Simulation summary

## andalusite (Al<sub>2</sub>SiO<sub>5</sub>), arsenic dopant on a silicon site, 1 of 4 replaced
PBEsol results
net spin magnetic moment per cell: 1 Bohr magnetons
largest atomic spin magnetic moment: 0.185 Bohr magnetons

## Bi<sub>2</sub>O<sub>2</sub>Se (space group #139), niobium dopant on a bismuth site, 1 of 10 replaced
PBEsol results
remark: doubtful: the moment doesn't fit the electron count, so bands are partly filled on this k-mesh
net spin magnetic moment per cell: 1.203 Bohr magnetons
largest atomic spin magnetic moment: 0.483 Bohr magnetons

## ordered Mg<sub>0.4</sub>Cd<sub>0.6</sub>Te (space group #8), vanadium dopant on a cadmium site (site 1 of 2), 1 of 9 replaced
r²SCAN results
net spin magnetic moment per cell: 3 Bohr magnetons
largest atomic spin magnetic moment: 2.685 Bohr magnetons

## alpha-AgGaO<sub>2</sub> (space group #166), chromium dopant on a gallium site, x_Cr = 14.3%
PBEsol results
net spin magnetic moment per cell: 3 Bohr magnetons

## In<sub>4</sub>Al<sub>3</sub>P<sub>3</sub>As<sub>4</sub> (space group #8), lead dopant on an indium site (site 3 of 4), 1 of 12 replaced
PBEsol results
remark: doubtful
net spin magnetic moment per cell: 0.230 Bohr magnetons
largest atomic spin magnetic moment: 0.027 Bohr magnetons

## Ag<sub>3</sub>MnP<sub>2</sub>O<sub>8</sub> (space group #2), neutral oxygen vacancy (site 4 of 4), supercell of 42 atoms
PBEsol results
net spin magnetic moment per cell: 12 Bohr magnetons
largest atomic spin magnetic moment: 3.383 Bohr magnetons

## ordered Hf<sub>0.5</sub>Zr<sub>0.5</sub>GeO<sub>4</sub> (space group #6), gallium dopant on a germanium site (site 2 of 2), 1 of 8 replaced
r²SCAN results
remark: doubtful
net spin magnetic moment per cell: 0.369 Bohr magnetons
largest atomic spin magnetic moment: 0.027 Bohr magnetons

## ordered Ge<sub>0.75</sub>Si<sub>0.25</sub>C (space group #187), neutral germanium interstitial, supercell of 32 atoms
PBEsol+D3 results
net spin magnetic moment per cell: 0.000 Bohr magnetons
largest atomic spin magnetic moment: 0.000 Bohr magnetons

## ordered HfS<sub>0.2</sub>Se<sub>1.8</sub> (space group #156), neutral interstitial copper, supercell of 60 atoms
RS-DDH results
remark: doubtful
net spin magnetic moment per cell: 0.500 Bohr magnetons
largest atomic spin magnetic moment: 0.084 Bohr magnetons

## Ba<sub>2</sub>Sr<sub>7</sub> (space group #162), neutral interstitial hydrogen, supercell of 27 atoms
r²SCAN results
remark: doubtful: the moment doesn't fit the electron count, so bands are partly filled on this k-mesh
net spin magnetic moment per cell: 2 Bohr magnetons
largest atomic spin magnetic moment: 0.030 Bohr magnetons

## CdGe<sub>2</sub>O<sub>5</sub> (space group #2), copper dopant on a cadmium site, 1 of 4 replaced
r²SCAN results
net spin magnetic moment per cell: 1 Bohr magnetons
largest atomic spin magnetic moment: 0.704 Bohr magnetons

## Mg<sub>3</sub>N<sub>2</sub> (space group #194), carbon dopant on a nitrogen site (5-fold site), 1 of 28 replaced
PBEsol results
net spin magnetic moment per cell: 1 Bohr magnetons
largest atomic spin magnetic moment: 0.456 Bohr magnetons

## Ca<sub>2</sub>Al<sub>2</sub>Se<sub>5</sub> (space group #164), phosphorus dopant on a selenium site (6-fold site), 1 of 20 replaced
rev-vdW-DF2 results
remark: doubtful: the moment doesn't fit the electron count, so bands are partly filled on this k-mesh
net spin magnetic moment per cell: 0.556 Bohr magnetons
largest atomic spin magnetic moment: 0.138 Bohr magnetons

## Hf<sub>2</sub>SnS<sub>4</sub>Se<sub>2</sub> (space group #164), phosphorus dopant on a selenium site, 1 of 8 replaced
MN15-L results
remark: doubtful: the moment doesn't fit the electron count, so bands are partly filled on this k-mesh
net spin magnetic moment per cell: 0.778 Bohr magnetons
largest atomic spin magnetic moment: 0.181 Bohr magnetons

## AgNCO (space group #11), ruthenium dopant on a silver site, 1 of 8 replaced
rVV10 results
net spin magnetic moment per cell: 3 Bohr magnetons
largest atomic spin magnetic moment: 2.022 Bohr magnetons

## NaAgN<sub>2</sub>O<sub>4</sub> (space group #43), neutral nitrogen vacancy (site 2 of 2), supercell of 32 atoms
PBEsol results
net spin magnetic moment per cell: 1 Bohr magnetons
largest atomic spin magnetic moment: 0.373 Bohr magnetons